| compound | symmetry | system | functional | remark | result |
|---|---|---|---|---|---|
| hexagonal TaSi$_2$ | P6$_2$22 | tantalum antisite on the silicon site | PBEsol + dilute-defect thermodynamics | not checked against measurements | low-temperature effective formation energy at exact stoichiometry 3.14 eV |
| dangling bond of C3≡Si• type near the SiO$_2$ interface with both polar faces of 4H-SiC (model 2) | - | 0.8 Å into the 4H-SiC from interface 1, the Si face, (0001), of 4H-SiC against SiO2 | r²SCAN | one site in one model; shallow levels aren't counted | thermodynamically stable charge state with E$_F$ at the 4H-SiC valence band maximum 1 e; stable charge q for a Fermi energy at the 4H-SiC conduction-band edge -1 e |
| gas-phase reaction AlH(CH3)F → Al(CH3) + HF | - | - | RPBE//PBE0-D3(BJ) | the same calculation in ωB97M-V missed its lab check on main-group barriers | single-step activation enthalpy at 298 K 289.3 kJ/mol |
| crystalline AlF$_3$ | R-3c | etch reaction AlF3(s) + CH3SH(g) → AlF2(SCH3)(g) + HF(g) | ωB97M-V//r2SCAN+rVV10 | only r2SCAN+rVV10 has a lab check's verdict | overall reaction energy, normalized per atom removed 3.98 eV |
| gas-phase reaction Al(EtCp) → AlH + cyclo[C(CHCH3)CHCHCHCH] | - | - | transition-state theory on ωB97M(2)//PBE0-D3(BJ) with Lindemann falloff | the same calculation in ωB97M-V missed its lab check on main-group rates; the saddle lies below the separated products | upper bound on the rate constant as log10(k/s⁻¹), 300 °C, 100 Pa N$_2$ -8.7 |
| clean Cu(111) surface | - | (cyclopentadienyl)tris(dimethylamido)hafnium adsorbed on a full inhibitor layer of butylphosphonic acid (bound by BuPO3H2 → PC4H10O3* + ½ H2; 5.4 per nm²), 1.48 nm² cell | transition-state theory on optB88-vdW//r2SCAN+rVV10 | not checked against measurements; with estimated vibrations | 150 °C rate constant for desorption as the intact molecule, as log10(k/s⁻¹) 11.2; 250 °C rate constant for desorption as the intact molecule, as log10(k/s⁻¹) 12.7 |
| the aqueous oxidation of the Si-H bond of Si(SiH3)(PH2)(OH)-H (a cluster model of silicon with phosphorus) by H2O2 | - | 3 further explicit waters, etchant at 1 mol/L, multistep oxidation | ωB97M-V/SMD//B3LYP-D4 | this method missed its lab check | gas-phase electronic energy component of the Gibbs free energy of activation at 25 °C 29.1 kJ/mol; continuum solvation contribution to the Gibbs energy of activation at 25 °C 37.8 kJ/mol; ΔZPE‡ at 25 °C -0.7 kJ/mol; thermal contribution to the activation enthalpy (excluding zero-point energy) at 25 °C -2.7 kJ/mol; −TΔ‡S (25 °C) 57.1 kJ/mol |
| amorphous Ga-Zn-O with Ga:Zn = 1:1 | - | Zn atom (bonded to 4 O at 1.95 to 2.11 Å), defect-free, quenched sample 2 | LAK on r2SCAN geometries | such values missed their lab check; a learned potential made the glass | ⁶⁷Zn quadrupolar coupling constant C_Q -22.8 MHz |
| methylated a-SiO$_2$ representing SiOCH, with surface densities of 2.8 nm⁻² for Si-CH$_3$ and 1.4 nm⁻² for OH | - | Si2Cl6 adsorbed on a full inhibitor layer of (dimethylamino)trimethylsilane (bound by SiMe3(NMe2) + H* → SiC3H9* + C2H7N; 0.7 per nm²), 1.45 nm² cell, gas at 10 Pa | transition-state theory on ωB97M-V//r2SCAN+rVV10 | not checked against measurements; one patch of a glass that a learned potential made; the slab may have a lower form; with estimated vibrations | common logarithm of the fraction of sites occupied by the intact molecule at equilibrium at 400 °C, disregarding reactions -9.5 |
| gaseous HfCl(NMe2)2 | - | name: chlorobis(dimethylamido)hafnium | binary-encounter-Bethe (BEB) theory on Hartree-Fock orbitals with an ωB97M-V threshold | not checked against measurements; Hartree-Fock's electronic state may differ from DFT's | peak electron-impact total ionization cross section (TICS) 22.9 Å²; incident electron energy at maximum ionization cross section 73 eV |
| beta-Si$_3$N$_4$ | P6$_3$/m | interstitial silicon, charge +2, C1 symmetry, atom: the defect's Si, with 4 N as neighbours | r²SCAN | - | largest principal self-force constant with all other atoms frozen 10.0 eV/Å²; on-site force constant along the intermediate principal axis (all other atoms fixed) 7.11 eV/Å²; minimum principal value of the onsite force-constant tensor Φ$_{ii}$ (all other atoms clamped) 2.05 eV/Å² |
| gas-phase protolysis Ir(acac)(CO)2 + CH3OH → Ir(CH3O)(CO)2 + Hacac | - | Hacac: acetylacetone (enol), acac: acetylacetonate | transition-state theory with Eckart tunneling on PBE0-D3(BJ)//ωB97X-D3(BJ) | the same calculation in ωB97M-V missed its lab check on rates; in ωB97M-V at 300 °C it's limited by the products' separation, so only an upper bound | log₁₀ of the rate coefficient in cm³ molecule⁻¹ s⁻¹ at 100 °C in the high-pressure limit -26.6; log₁₀ of the rate coefficient in cm³ molecule⁻¹ s⁻¹ at 200 °C in the high-pressure limit -22.6; log₁₀ of the rate coefficient in cm³ molecule⁻¹ s⁻¹ at 300 °C in the high-pressure limit -20.5; log₁₀ of the rate coefficient in cm³ molecule⁻¹ s⁻¹ at 400 °C in the high-pressure limit -19.4 |